Si0.75Ge0.25/Si0.21875Ge0.78125 on Si0.75Ge0.25(001)
functional: HSE06 with spin–orbit coupling
conduction band discontinuity ΔE_c (positive if higher in Si0.21875Ge0.78125): 0.242 eV
valence band discontinuity ΔE_v (positive if higher in Si0.75Ge0.25): -0.552 eV
calculated band gap of Si0.75Ge0.25: 1.02 eV
calculated band gap of Si0.21875Ge0.78125: 0.710 eV

junction between β-(In0.25Ga0.75)2O3 and β-Ga2O3, coherently strained to (001)-oriented β-Al0.5In0.5GaO3
functional: a dielectric-dependent hybrid with spin–orbit coupling
conduction band discontinuity ΔE_c (positive if higher in β-Ga2O3): 0.196 eV
calculated band gap of β-(In0.25Ga0.75)2O3: 4.52 eV
calculated band gap of β-Ga2O3: 4.70 eV

junction between ZnCdSe (Zn fraction 0.1875) and Zn0.375Mg0.625S0.1875Se0.8125, coherently strained to (001)-oriented InP
functional: HSE06 with spin–orbit coupling
conduction band discontinuity ΔE_c (positive if higher in Zn0.375Mg0.625S0.1875Se0.8125): 0.937 eV
valence band discontinuity ΔE_v (positive if higher in Zn0.1875Cd0.8125Se): 0.576 eV
calculated band gap of Zn0.1875Cd0.8125Se: 1.46 eV
calculated band gap of Zn0.375Mg0.625S0.1875Se0.8125: 2.97 eV

junction between SiGe (Ge fraction 0.03125) and SiGe (Ge fraction 0.15625), coherently strained to (001)-oriented Si
functional: HSE06 with spin–orbit coupling
conduction band discontinuity ΔE_c (positive if higher in Si0.84375Ge0.15625): 0.0343 eV
valence band discontinuity ΔE_v (positive if higher in Si0.96875Ge0.03125): -0.130 eV
calculated band gap of Si0.96875Ge0.03125: 1.10 eV
calculated band gap of Si0.84375Ge0.15625: 1.00 eV

junction between In0.1875Al0.125Ga0.6875As and Al0.8125Ga0.1875As0.8125Sb0.1875, coherently strained to (001)-oriented GaAs
functional: HSE06 with spin–orbit coupling
conduction band discontinuity ΔE_c (positive if higher in Al0.8125Ga0.1875As0.8125Sb0.1875): 0.164 eV
valence band discontinuity ΔE_v (positive if higher in In0.1875Al0.125Ga0.6875As): 0.133 eV
calculated band gap of In0.1875Al0.125Ga0.6875As: 1.23 eV
calculated band gap of Al0.8125Ga0.1875As0.8125Sb0.1875: 1.53 eV

In0.9375Ga0.0625As0.8125Sb0.1875/In0.1875Al0.8125As0.0625Sb0.9375 on GaSb(001)
functional: HSE06 with spin–orbit coupling
conduction band discontinuity ΔE_c (positive if higher in In0.1875Al0.8125As0.0625Sb0.9375): 1.34 eV
valence band discontinuity ΔE_v (positive if higher in In0.9375Ga0.0625As0.8125Sb0.1875): -0.109 eV
calculated band gap of In0.9375Ga0.0625As0.8125Sb0.1875: 0.147 eV
calculated band gap of In0.1875Al0.8125As0.0625Sb0.9375: 1.38 eV

junction between MgSTe (Te fraction 0.6875) and ZnMgTe (Zn fraction 0.6875), coherently strained to (001)-oriented MgS0.3125Te0.6875
functional: HSE06 with spin–orbit coupling
conduction band discontinuity ΔE_c (positive if higher in Zn0.6875Mg0.3125Te): -0.0249 eV
valence band discontinuity ΔE_v (positive if higher in MgS0.3125Te0.6875): -0.521 eV
calculated band gap of MgS0.3125Te0.6875: 2.74 eV
calculated band gap of Zn0.6875Mg0.3125Te: 2.20 eV

junction between AlGaAs (Al fraction 0.0625) and AlAs, coherently strained to (001)-oriented AlAs
functional: HSE06 with spin–orbit coupling
conduction band discontinuity ΔE_c (positive if higher in AlAs): 0.0822 eV
valence band discontinuity ΔE_v (positive if higher in Al0.0625Ga0.9375As): 0.564 eV
calculated band gap of Al0.0625Ga0.9375As: 1.35 eV
calculated band gap of AlAs: 1.99 eV

junction between SiSn (Sn fraction 0.03125) and SiGe (Ge fraction 0.25), coherently strained to (001)-oriented Si0.75Ge0.25
functional: HSE06 with spin–orbit coupling
conduction band discontinuity ΔE_c (positive if higher in Si0.75Ge0.25): 0.133 eV
valence band discontinuity ΔE_v (positive if higher in Si0.96875Sn0.03125): -0.0946 eV
calculated band gap of Si0.96875Sn0.03125: 0.982 eV
calculated band gap of Si0.75Ge0.25: 1.02 eV

In0.625Ga0.375As0.5625Sb0.4375/GaSb on InAs(110)
functional: HSE06 with spin–orbit coupling
conduction band discontinuity ΔE_c (positive if higher in GaSb): 0.633 eV
valence band discontinuity ΔE_v (positive if higher in In0.625Ga0.375As0.5625Sb0.4375): -0.245 eV
calculated band gap of In0.625Ga0.375As0.5625Sb0.4375: 0.232 eV
calculated band gap of GaSb: 0.619 eV

In0.1875Al0.5625Ga0.25Sb/GaAs0.0625Sb0.9375 on GaAs0.0625Sb0.9375(001)
functional: HSE06 with spin–orbit coupling
conduction band discontinuity ΔE_c (positive if higher in GaAs0.0625Sb0.9375): -0.466 eV
valence band discontinuity ΔE_v (positive if higher in In0.1875Al0.5625Ga0.25Sb): -0.136 eV
calculated band gap of In0.1875Al0.5625Ga0.25Sb: 1.16 eV
calculated band gap of GaAs0.0625Sb0.9375: 0.561 eV

junction between β-(Al0.25Ga0.75)2O3 and β-(Al0.75Ga0.25)2O3, coherently strained to (001)-oriented β-(Al0.25Ga0.75)2O3
functional: a dielectric-dependent hybrid with spin–orbit coupling
conduction band discontinuity ΔE_c (positive if higher in β-(Al0.75Ga0.25)2O3): 0.936 eV
calculated band gap of β-(Al0.25Ga0.75)2O3: 5.55 eV
calculated band gap of β-(Al0.75Ga0.25)2O3: 6.75 eV

junction between In0.9375Al0.0625As0.6875Sb0.3125 and In0.3125Ga0.6875As0.1875Sb0.8125, coherently strained to (001)-oriented In0.25Ga0.75Sb
functional: HSE06 with spin–orbit coupling
conduction band discontinuity ΔE_c (positive if higher in In0.3125Ga0.6875As0.1875Sb0.8125): 0.373 eV
valence band discontinuity ΔE_v (positive if higher in In0.9375Al0.0625As0.6875Sb0.3125): -0.282 eV
calculated band gap of In0.9375Al0.0625As0.6875Sb0.3125: 0.0751 eV
calculated band gap of In0.3125Ga0.6875As0.1875Sb0.8125: 0.166 eV

junction between CdSSe (Se fraction 0.1875) and CdS, coherently strained to (001)-oriented InP
functional: HSE06 with spin–orbit coupling
conduction band discontinuity ΔE_c (positive if higher in CdS): 0.0272 eV
valence band discontinuity ΔE_v (positive if higher in CdS0.8125Se0.1875): 0.160 eV
calculated band gap of CdS0.8125Se0.1875: 1.90 eV
calculated band gap of CdS: 2.09 eV

GaAs/GaP on GaAs0.5P0.5(110)
functional: HSE06 with spin–orbit coupling
conduction band discontinuity ΔE_c (positive if higher in GaP): 0.110 eV
valence band discontinuity ΔE_v (positive if higher in GaAs): 0.559 eV
calculated band gap of GaAs: 1.43 eV
calculated band gap of GaP: 2.10 eV

junction between GaN and In0.1875Al0.5Ga0.3125N, coherently strained to (10−10)-oriented GaN
functional: HSE06 with spin–orbit coupling
conduction band discontinuity ΔE_c (positive if higher in In0.1875Al0.5Ga0.3125N): 0.00849 eV
calculated band gap of GaN: 3.22 eV
calculated band gap of In0.1875Al0.5Ga0.3125N: 3.41 eV

junction between Ge and In0.1875Al0.1875Ga0.625As, coherently strained to (110)-oriented GaAs
functional: HSE06 with spin–orbit coupling
remark: this method failed a lab check: barrier for electrons
conduction band discontinuity ΔE_c (positive if higher in In0.1875Al0.1875Ga0.625As): 0.0710 eV

NaTaO3/KTaO3 on K0.5Ag0.5TaO3(001)
functional: a dielectric-dependent hybrid with spin–orbit coupling
remark: this method failed a lab check: barrier for electrons
conduction band discontinuity ΔE_c (positive if higher in KTaO3): -0.368 eV

junction between InGaP (In fraction 0.4375) and GaAsP (P fraction 0.625), coherently strained to (001)-oriented AlP0.875Sb0.125
functional: HSE06 with spin–orbit coupling
conduction band discontinuity ΔE_c (positive if higher in GaAs0.375P0.625): 0.0646 eV
valence band discontinuity ΔE_v (positive if higher in In0.4375Ga0.5625P): -0.154 eV
calculated band gap of In0.4375Ga0.5625P: 2.05 eV
calculated band gap of GaAs0.375P0.625: 1.96 eV

In0.0625Ga0.9375As/GaAs on In0.0625Ga0.9375As(001)
functional: HSE06 with spin–orbit coupling
conduction band discontinuity ΔE_c (positive if higher in GaAs): 0.0787 eV
valence band discontinuity ΔE_v (positive if higher in In0.0625Ga0.9375As): -0.00845 eV
calculated band gap of In0.0625Ga0.9375As: 1.17 eV
calculated band gap of GaAs: 1.24 eV

InAs/GaSb on InAs0.3125P0.6875(001)
functional: HSE06 with spin–orbit coupling
conduction band discontinuity ΔE_c (positive if higher in GaSb): 1.05 eV
valence band discontinuity ΔE_v (positive if higher in InAs): -0.661 eV
calculated band gap of InAs: 0.318 eV
calculated band gap of GaSb: 0.706 eV
observed: the interface of GaSb with InAs: conduction band offset 0.92 eV (in size), valence band offset 0.51 eV (in size)

Si0.5Ge0.5/Ge on Si0.5Ge0.5(110)
functional: HSE06 with spin–orbit coupling
conduction band discontinuity ΔE_c (positive if higher in Ge): 0.0922 eV
valence band discontinuity ΔE_v (positive if higher in Si0.5Ge0.5): -0.536 eV
calculated band gap of Si0.5Ge0.5: 0.991 eV
calculated band gap of Ge: 0.548 eV

junction between AlGaAs (Al fraction 0.5) and In0.3125Al0.25Ga0.4375As0.25P0.75, coherently strained to (001)-oriented GaAs
functional: HSE06 with spin–orbit coupling
conduction band discontinuity ΔE_c (positive if higher in In0.3125Al0.25Ga0.4375As0.25P0.75): -0.0851 eV
valence band discontinuity ΔE_v (positive if higher in Al0.5Ga0.5As): 0.190 eV
calculated band gap of Al0.5Ga0.5As: 1.96 eV
calculated band gap of In0.3125Al0.25Ga0.4375As0.25P0.75: 2.06 eV

junction between GaAs and In0.4375Al0.5Ga0.0625As, coherently strained to (001)-oriented GaAs
functional: HSE06 with spin–orbit coupling
conduction band discontinuity ΔE_c (positive if higher in In0.4375Al0.5Ga0.0625As): 0.0991 eV
valence band discontinuity ΔE_v (positive if higher in GaAs): 0.140 eV
calculated band gap of GaAs: 1.30 eV
calculated band gap of In0.4375Al0.5Ga0.0625As: 1.54 eV